Calculated properties

Crystal; Case; Method; Remark; Result
aqueous reaction H2O + Al(OH)2(OAl(OH)2(H2O))(H2O) → Al(OH)3(H2O) + Al(OH)3(H2O); undissociated solutes at 1 mol L⁻¹ in pure water, no explicit solvent molecules; LC-ωPBE-D3(BJ)/SMD//B3LYP-D4; checked against only a few measurements; Gibbs free energy of reaction at 25 °C 40.5 kJ/mol
the aqueous reaction H2O + Si(SiH3)(OSiH3)3 → SiH3(OH) + Si(OH)(SiH3)(OSiH3)2; undissociated molecules at 1 mol/L in pure water, no explicit solvent; ωB97M-V/C-PCM//B3LYP-D4; checked against only a few measurements; Gibbs free energy of reaction at 25 °C 8.4 kJ/mol
aqueous reaction HF + H16GeSi9 (SMILES [SiH2]1[SiH]2[SiH2][SiH]3[SiH2][SiH]1[SiH2][GeH]([SiH2]2)[SiH2]3) → H17FGeSi9 (SMILES [F][GeH]1[SiH2][SiH]2[SiH2][SiH]([SiH3])[SiH2][SiH]([SiH2]2)[SiH2]1); undissociated solutes at 1 mol L⁻¹ in pure water, no explicit solvent molecules; LC-ωPBE-D3(BJ)/SMD//B3LYP-D4; "checked against only a few measurements; the continuum hydrates HF too weakly"; Gibbs free energy of reaction at 25 °C 21.3 kJ/mol
formation of Sn(OH)3(OP(O)(OH)2) and Sn(OH)3(NH2) from Sn(OH)3(NHSn(OH)3) and H3PO4 in water; undissociated solutes at 1 mol L⁻¹ in pure water, no explicit solvent molecules; PBE0-D3(BJ)/SMD//B3LYP-D4; checked against only a few measurements; Gibbs free energy of reaction at 25 °C -23.1 kJ/mol
the aqueous reaction HF + Ge(OH)3(OGeF2(OH)) → GeF3(OH) + Ge(OH)4; undissociated molecules at 1 mol/L in pure water, no explicit solvent; DLPNO-CCSD(T)/CBS//B3LYP-D4 plus ωB97M-V/SMD solvation; "checked against only a few measurements; the continuum hydrates HF too weakly"; Gibbs free energy of reaction at 25 °C -8.1 kJ/mol
aqueous reaction H2O + [B(OH)3(OSiH3)]⁻ → [B(OH)4]⁻ + SiH3(OH); undissociated solutes at 1 mol L⁻¹ in pure water, no explicit solvent molecules; ωB97M-V/C-PCM//B3LYP-D4; checked against only a few measurements; Gibbs free energy of reaction at 25 °C 11.4 kJ/mol
reaction H2O2 + Y(OH)2(OSi(OH)3)(H2O) → Y(OH)2(OOH)(H2O) + Si(OH)4 in water; undissociated solutes at 1 mol L⁻¹ in pure water, no explicit solvent molecules; LC-ωPBE-D3(BJ)/SMD//B3LYP-D4; checked against only a few measurements; Gibbs free energy of reaction at 25 °C 14.7 kJ/mol
aqueous HF + Si(OH)3(OSiF(OH)2) reaction that gives SiF2(OH)2 + Si(OH)4; undissociated solutes at 1 mol L⁻¹ in pure water, no explicit solvent molecules; DLPNO-CCSD(T)/CBS//B3LYP-D4 plus ωB97M-V/SMD solvation; "checked against only a few measurements; the continuum hydrates HF too weakly"; Gibbs free energy of reaction at 25 °C -26.3 kJ/mol
aqueous H2O + Sn(OH)3(OSi(OH)3) reaction that gives Si(OH)4 + Sn(OH)4; undissociated solutes at 1 mol L⁻¹ in pure water, no explicit solvent molecules; ωB97M-V/SMD//B3LYP-D4; checked against only a few measurements; "Gibbs free energy of reaction at 25 °C -6.4 kJ/mol; electronic reaction energy ΔE 20.4 kJ/mol"
reaction NH2OH + Zn(OH)(OZn(OH)(H2O)2)(H2O)2 → Zn(OH)(ONH2)(H2O)2 + Zn(OH)2(H2O)2 in water; undissociated solutes at 1 mol L⁻¹ in pure water, no explicit solvent molecules; LC-ωPBE-D3(BJ)/SMD//B3LYP-D4; checked against only a few measurements; Gibbs free energy of reaction at 25 °C 48.9 kJ/mol
Cl2 + Ga(OH)2(PH2)(H2O) → PH2Cl + GaCl(OH)2(H2O) (in water); undissociated solutes at 1 mol L⁻¹ in pure water, no explicit solvent molecules; PBE0-D3(BJ)/SMD//B3LYP-D4; checked against only a few measurements; Gibbs free energy of reaction at 25 °C -262.8 kJ/mol
the aqueous reaction HF + H8Si4 (SMILES [SiH2]1[SiH2][SiH2][SiH2]1) → SiH2F(SiH2SiH2SiH3); undissociated molecules at 1 mol/L in pure water, no explicit solvent; LC-ωPBE-D3(BJ)/SMD//B3LYP-D4; "checked against only a few measurements; the continuum hydrates HF too weakly"; Gibbs free energy of reaction at 25 °C -121.5 kJ/mol
the aqueous reaction H2O2 + SiH3(GeH3) → H2O + GeH2(OH)(SiH3); undissociated molecules at 1 mol/L in pure water, no explicit solvent; r²SCAN-D4/SMD//B3LYP-D4; checked against only a few measurements; Gibbs free energy of reaction at 25 °C -346.3 kJ/mol
H3PO4 + GeH2(GeH3)2 → P(O)(OH)2(OGeH2GeH3) + GeH4 (in water); undissociated solutes at 1 mol L⁻¹ in pure water, no explicit solvent molecules; PBE0-D3(BJ)/SMD//B3LYP-D4; checked against only a few measurements; Gibbs free energy of reaction at 25 °C 5.5 kJ/mol
the aqueous reaction CH3C(O)OOH + GeH3(GeH3) → CH3COOH + GeH3(OGeH3); undissociated molecules at 1 mol/L in pure water, no explicit solvent; PBE0-D3(BJ)/SMD//B3LYP-D4; checked against only a few measurements; Gibbs free energy of reaction at 25 °C -331.4 kJ/mol
HF + Si(OH)(OSiH3)3 → SiF(OSiH3)3 + H2O (in water); undissociated solutes at 1 mol L⁻¹ in pure water, no explicit solvent molecules; PBE0-D3(BJ)/SMD//B3LYP-D4; "checked against only a few measurements; the continuum hydrates HF too weakly"; Gibbs free energy of reaction at 25 °C -30.5 kJ/mol